the gas-phase ion-pair formation e⁻ + AuMe2 → AuMe⁺ + CH3⁻ + e⁻
functional: ωB97M-V//ωB97X-D3(BJ)
remark: not checked against measurements
reaction threshold energy from thermochemistry at 0 K: 10.23 eV

gas-phase dissociative electron attachment e⁻ + CH3CO → CMe + O⁻, parent molecule: acetyl radical
functional: PBE0-D3(BJ)//ωB97X-D3(BJ)
remark: not checked against measurements
reaction threshold energy from thermochemistry at 0 K: 6.49 eV

Sn⁺ + O2CH + 2e⁻ product channel in the electron ionization of gas-phase Sn(O2CH)
functional: ωB97M-V//ωB97X-D3(BJ)
remark: not checked against measurements
reaction threshold energy from thermochemistry at 0 K: 11.19 eV

gas-phase ion-pair formation e⁻ + nPrCHO → CH2CHO⁻ + C2H5⁺ + e⁻, parent molecule: butanal
functional: CCSD(T)//ωB97X-D3(BJ)
remark: not checked against measurements
reaction threshold energy from thermochemistry at 0 K: 9.78 eV

the gas-phase dissociative electron attachment e⁻ + B(SH) → B + SH⁻
functional: B2GP-PLYP-D3(BJ)//ωB97X-D3(BJ)
remark: not checked against measurements
reaction threshold energy from thermochemistry at 0 K: 1.82 eV

dissociative attachment process e + WOI → I + WO⁻ in the gas phase
functional: B2GP-PLYP-D3(BJ)//ωB97X-D3(BJ)
remark: not checked against measurements; includes a large, rough spin-orbit shift
reaction threshold energy from thermochemistry at 0 K: 2.34 eV

gas-phase ion-pair formation e⁻ + PMe2(iPr) → PMe(iPr)⁺ + CH3⁻ + e⁻
functional: ωB97M-V//ωB97X-D3(BJ)
remark: not checked against measurements
reaction threshold energy from thermochemistry at 0 K: 10.36 eV

reaction Fe(CO)5(g) + e⁻ → Fe(CO)4⁻(g) + CO(g)
functional: r²SCAN-D4//ωB97X-D3(BJ)
remark: not checked against measurements; the double hybrid and the other functionals disagree
reaction threshold energy from thermochemistry at 0 K: -0.72 eV

reaction CoO(OH)(g) + e⁻ → Co(OH)⁺(g) + O⁻(g) + e⁻
functional: CCSD(T)//ωB97X-D3(BJ)
remark: not checked against measurements; some of this molecule's thresholds have a large triples correction
reaction threshold energy from thermochemistry at 0 K: 11.24 eV

dissociative attachment process e + SnHCl3 → Cl + SnHCl2⁻ in the gas phase
functional: r²SCAN-D4//ωB97X-D3(BJ)
remark: not checked against measurements
reaction threshold energy from thermochemistry at 0 K: 0.52 eV

ionizing collision of an electron with a free ZnHCl molecule producing ZnH + Cl⁺ + 2e
functional: r²SCAN-D4//ωB97X-D3(BJ)
remark: not checked against measurements
reaction threshold energy from thermochemistry at 0 K: 17.63 eV

gas-phase dissociative electron attachment e⁻ + Ge(OH)(dmamp) → Ge(OH) + dmamp⁻, dmamp: 1-dimethylamino-2-methyl-2-propoxo
functional: ωB97M-V//ωB97X-D3(BJ)
remark: not checked against measurements
reaction threshold energy from thermochemistry at 0 K: 2.56 eV